unsupported 6-cation-layer ZrO₂ (001) slab cleaved from the centrosymmetric orthorhombic Pbcn phase, Miller indices referred to a 5.0 × 5.6 × 5.2 Å cell, 1 H₂O adsorbed per 28 Å² surface cell on each side by r2SCAN+rVV10 (remark: not checked against measurements; the Pbcn crystal isn't quite a minimum; it may have no barrier to the lower form; only metastable) -> surface stress along the cell's 5.03 Å edge (positive if tensile) 0.16 N/m, surface stress perpendicular to the cell's 5.03 Å edge (positive if tensile) 4.15 N/m, magnitude of the shear surface stress along the cell's 5.03 Å edge 0.76 N/m